formula; space group; theory; result
Y3Sb2As; I4/mmm, #139; r²SCAN+rVV10; "states at the Fermi level per eV per atom of its element (Y 4d) 0.13; states at the Fermi level per eV per atom of its element (Sb 5s) 0.001; states at the Fermi level per eV per atom of its element (Sb 5p) 0.089; states at the Fermi level per eV per atom of its element (As 4s) 0.00; states at the Fermi level per eV per atom of its element (As 4p) 0.055"
SrRh6Ga12; R-3m, #166; r2SCAN meta-GGA; "states at the Fermi level per eV per atom of its element (Sr 4d) 0.20; states at the Fermi level per eV per atom of its element (Rh 4d) 0.24; states at the Fermi level per eV per atom of its element (Ga 4s) 0.036; states at the Fermi level per eV per atom of its element (Ga 4p) 0.22"
Mg3Zn5; Cmmm, #65; r2SCAN meta-GGA; states at the Fermi level per eV per atom of its element (Zn 3d) 0.006
Y2ScZr3N6; C2/m, #12; r2SCAN meta-GGA; "states at the Fermi level per eV per atom of its element (Y 4d) 0.27; states at the Fermi level per eV per atom of its element (Sc 3d) 0.32; states at the Fermi level per eV per atom of its element (Zr 4d) 0.49; states at the Fermi level per eV per atom of its element (N 2p) 0.086"
Pt6ZnAl; P4/mmm, #123; r2SCAN meta-GGA; "states at the Fermi level per eV per atom of its element (Pt 5d) 0.81; states at the Fermi level per eV per atom of its element (Zn 3d) 0.013; states at the Fermi level per eV per atom of its element (Al 3p) 0.10"
Nb2Zn3Al; R-3m, #166; r2SCAN meta-GGA; "states at the Fermi level per eV per atom of its element (Nb 4d) 1.06; states at the Fermi level per eV per atom of its element (Zn 3d) 0.025; states at the Fermi level per eV per atom of its element (Al 3p) 0.35"
Y2NbIr3; P6_3/mmc, #194; r2SCAN meta-GGA; "states at the Fermi level per eV per atom of its element (Y 4d) 0.55; states at the Fermi level per eV per atom of its element (Nb 4d) 0.92; states at the Fermi level per eV per atom of its element (Ir 5d) 0.44"
MgTa5Ru6; Immm, #71; r2SCAN meta-GGA; "states at the Fermi level per eV per atom of its element (Ta 5d) 0.80; states at the Fermi level per eV per atom of its element (Ru 4d) 0.81"